Calculations on CIPS (CuInP2S6) (Cc) with r2SCAN yield a total magnetic moment per atom of 0.00 μB/atom.
Calculations on scheelite-type sodium bismuth double tungstate (I-4, No. 82) with HSE06+D3 yield a total magnetic moment per atom of 0.00 μB/atom.
With r2SCAN, we obtain for Hf3Sc2N4 (P-3m1, No. 164) a total magnetic moment per atom of 0.00 μB/atom.
With r2SCAN, we obtain for Na4UMo4O16 (I41/a) a total magnetic moment per atom of 0.00 μB/atom.
With r²SCAN+rVV10, we obtain for BiSn2Cd2P3 (C2, No. 5) a total magnetic moment per atom of 0.00 μB/atom.
With r²SCAN+rVV10, we obtain for Hf4KS8 (R-3m, No. 166) a total magnetic moment per atom of 0.00 μB/atom.
With r2SCAN, we obtain for Ga4HgAs4S (Cm, No. 8) a total magnetic moment per atom of 0.00 μB/atom.
With r2SCAN, we obtain for CuIrB (Fdd2, No. 43) a total magnetic moment per atom of 0.00 μB/atom.
Calculations on V5SiC2 (Immm, No. 71) with r2SCAN yield a total magnetic moment per atom of 0.00 μB/atom.
With r2SCAN, we obtain for AuK3Rb2As2 (P6_3/mmc, No. 194) a total magnetic moment per atom of 0.00 μB/atom.
Calculations on NiCo8 (I4/mmm, No. 139) with r2SCAN yield a total magnetic moment per atom of 1.74 μB/atom.
Calculations on Nb8Ti7YC16 (P-1, No. 2) with PBEsol yield a total magnetic moment per atom of 0.00 μB/atom.
Calculations on ScCd3 (P63/mmc) with r2SCAN yield a total magnetic moment per atom of 0.00 μB/atom.
Calculations on Zn2BaO3 (I4/mmm, No. 139) with r²SCAN+rVV10 yield a total magnetic moment per atom of 0.00 μB/atom.
Calculations on BaCe2EuO6 (Pmc21) with HSE06 (remark: the magnetic order is undecided) yield a total magnetic moment per atom of 0.70 μB/atom.
With r²SCAN+U, we obtain for V7Sr16SiO32 (P-1, No. 2) a total magnetic moment per atom of 0.00 μB/atom.